crystal; space group; case; functional; remark; ⁴⁷Ti anisotropic hyperfine coupling b (A∥ = a + 2b) [MHz]
zinc-blende gallium monophosphide; -; Ti atom occupying a Ga lattice site (Ti_Ga), charge -1, spin 1, about Td symmetry, nucleus: Ti with 4 P at 2.45 Å, part of the defect and with the most spin; DFT-HSE06; "transition-metal guests' couplings missed their lab check; the orbital term is left out, and may be large"; 0.00
polar orthorhombic hafnium(IV) oxide; Pca2₁; Ti–H complex (Ti_Hf–Hᵢ), charge 0, spin 1/2, about C1 symmetry, nucleus: Ti with 7 O at 2.08 to 2.34 Å and 1 H at 2.30 Å, part of the defect and with the most spin; DD-PBE0 on HSE06 geometries; "transition-metal guests' couplings missed their lab check; the electron may be partly the host's own; the orbital term is left out, and may be large"; 17.3